DFT results

r2SCAN0 predicts that Cd4S2SeTe (space group No. 38) has a calculated band gap of 2.14 eV. r2SCAN+D3(BJ)-ATM gives Zn_Cd (site 4 of 4) in Cd4HgSeTe4 (space group No. 8) (1 out of 12) a substitution energy of -0.01 eV. r2SCAN meta-GGA gives neutral Ac_i in Ac4CoCl5 (space group No. 12) (30-atom host supercell) (remark: doubtful) a spin polarisation near the Fermi level of 11.78 %, a net spin moment of the cell of 1.008 μB and a largest spin moment on one atom of 0.574 μB. r2SCAN meta-GGA gives the (100) surface of LaRh2P2 (space group I4/mmm) (4.1 Å film) a mean distance to the nearest neighbour of 2.494 Å, a distance between the film's outermost nuclei of 2.356 Å and a shortest distance between two atoms of 2.329 Å. r2SCAN meta-GGA gives Co3Pd (space group No. 187) a lattice constant a of 2.593 Å, a lattice constant c of 8.222 Å, a density of 9.824 g/cm³, a mean distance to the nearest neighbour of 2.476 Å and a mean distance from Pd to its 12 nearest neighbours of 2.622 Å. r2SCAN+SOC predicts that the (101) surface of NaPoSe2 (space group I41/amd) (10.7 Å film) has a density of states within about 0.2 eV of the Fermi level of 0.202 states/eV per atom. r2SCAN meta-GGA gives Cs2H4AsPO8 (space group C2) an electron effective mass of 0.56 m_e. PET-OMat-S (machine-learned potential) gives Al_C (site 1 of 2) in hexagonal graphite (carbon) (1 out of 48) (remark: doubtful: it includes the strain energy of another functional's geometry) a substitution energy of 7.32 eV.